Formula	Space group	Case	Theory	Remark	Result
MgAuIn	F-43m	Ag substituting for In, 1 in 16	DFT (PBEsol)	doubtful	substitution energy 0.6 eV
Sc<sub>4</sub>PdGa<sub>3</sub>(110) slab	P4/mmm	4.7 Å thick film	HSE06 hybrid DFT	-	density of states within about 0.2 eV of the Fermi level 0.905 states/eV per atom
MnCo<sub>2</sub>Ga<sub>3</sub>	P4/mmm	-	DFT (PBEsol)	-	lattice constant a 2.773 Å; lattice constant c 9.259 Å; density 8.905 g/cm³; mean distance to the nearest neighbour 2.477 Å; shortest distance between two atoms 2.453 Å
Y<sub>5</sub>TiN<sub>6</sub>(010) slab	C2/m	5.0 Å thick film	DFT (PBEsol)	-	work function 2.4 eV
Fe<sub>2</sub>Pt<sub>2</sub>PdNi(010) slab	Cm	7.6 Å thick film	HSE06 hybrid DFT	-	calculated band gap 0.0 eV
CaSn2Bi2	R-3m	(10-11) surface, 11.6 Å film	DFT-LDA	doubtful: it includes the strain energy of another functional's geometry	surface energy 0.8 J/m2
NbRh3	Pm-3m	(311) surface, 7.0 Å film	r2SCAN+rVV10	-	work function 4.4 eV
Hf4SbAsP2	P-6m2	(11-20) surface, 3.7 Å film	DFT (PBEsol)	-	work function 4.6 eV
Ti<sub>3</sub>Cu<sub>3</sub>O	Fd-3m	antimony at the copper position (6-fold site), substitution level 1/12	DFT (PBEsol)	-	density of states within about 0.4 eV of the Fermi level 0.867 states/eV per atom
BaIrRhB2	I-4m2	(100) surface, 7.8 Å film	DFT (PBEsol)	-	density of states within about 0.2 eV of the Fermi level 0.346 states/eV per atom
Co3Ni2	R-3m	(11-20) surface, 6.1 Å film	DFT (PBEsol)	-	mean distance to the nearest neighbour 2.356 Å; distance between the film's outermost nuclei 4.715 Å; shortest distance between two atoms 2.333 Å
SrPt2Cd4	P42/mnm	Ir substituting for Pt, 1 in 8	DFT (PBEsol)	-	substitution energy 1.4 eV
HfWSi	Pnma	gold at the hafnium position, substitution level 1/8	HSE06 hybrid DFT	-	substitution energy 3.2 eV
ScFeSi	-	(100)-oriented slab, film thickness ~10 Å, plane indexed on the ordered lattice, Mn replacing the outermost Fe atoms	DFT (PBEsol)	-	calculated band gap 0.0 eV
rocksaline MgMoN<sub>2</sub>	-	erbium at the molybdenum position, substitution level 1/8	mBEEF	doubtful: it includes the strain energy of another functional's geometry	substitution energy 3.0 eV
HfZr<sub>2</sub>Ru<sub>3</sub>(10-10) slab	P-3m1	7.9 Å thick film	DFT (PBEsol)	-	density of states within about 0.2 eV of the Fermi level 0.571 states/eV per atom
CaY<sub>2</sub>Zn<sub>2</sub>	-	(100)-oriented slab, thickness ≈ 12 Å, indices referred to the ordered cell	vdW-DF-C09	-	density of states within about 0.2 eV of the Fermi level 1.121 states/eV per atom
CdZnSnSe<sub>4</sub>	I-4	antimony at the tin position, substitution level 1/5	HISS	-	calculated widest gap near the Fermi level 1.115 eV; calculated gap between filled and empty levels 0.598 eV; net spin moment of the cell 1 μB; largest spin moment on one atom 0.145 μB
ZrPtSe<sub>2</sub>Te<sub>2</sub>	P3m1	neutral zirconium-on-platinum antisite (next to 3 Se and 3 Te), 36-atom supercell	HSE06 hybrid DFT	-	density of states within about 0.4 eV of the Fermi level 0.243 states/eV per atom
Ru<sub>3</sub>Ga<sub>2</sub>Al(010) slab	Cmmm	12.7 Å thick film	r2SCAN+SOC	-	work function 4.7 eV
TiVO<sub>3</sub>	R-3	-	r2SCAN+rVV10	-	largest spin moment on one atom 1.978 μB
WSnS<sub>4</sub>	Cm	2D slab, 2L	r2SCAN meta-GGA	-	work function 6.0 eV
CsUAuSe<sub>3</sub>	Cmcm	-	DFT-LDA	-	calculated band gap 0.0 eV
Ta<sub>3</sub>Mo<sub>4</sub>(10-11) slab	R-3m	11.4 Å thick film	HISS	doubtful: it includes the strain energy of another functional's geometry	surface energy 3.7 J/m2
TaNb<sub>2</sub>Co<sub>9</sub>(0001) slab	R-3m	18.5 Å thick film	SOGGA	doubtful: it includes the strain energy of another functional's geometry	surface energy 3.1 J/m2
CaP3	-	(110) film, about 11 Å thick	r2SCAN meta-GGA	-	density of states within about 0.2 eV of the Fermi level 0.394 states/eV per atom
NbTi<sub>2</sub>Mo<sub>2</sub>S<sub>10</sub>	Cm	-	r2SCAN+D3(BJ)	-	mean spacing of the layers 6.004 Å
tetragonal PbTiO<sub>3</sub>	P4mm	antimony at the titanium position, substitution level 1/8	PBEsol+U	-	calculated gap between filled and empty levels 0.000 eV
MgPt<sub>3</sub>	I4/mmm	-	DFT (PBEsol)	-	density of states within about 0.4 eV of the Fermi level 0.684 states/eV per atom
CdGeN2	I-42d	(110) surface, 6.9 Å film	vdW-DF-C09	-	ionization potential 5.4 eV
Ta<sub>5</sub>Fe(101) slab	P4/mmm	12.1 Å thick film	MS-B86bl	-	density of states within about 0.2 eV of the Fermi level 0.927 states/eV per atom; spin polarisation near the Fermi level -0.67 %; largest spin moment on one atom 1.313 μB
Ti<sub>3</sub>InS<sub>6</sub>	P-3m1	-	r2SCAN+rVV10	-	lattice constant a 3.403 Å; lattice constant c 19.63 Å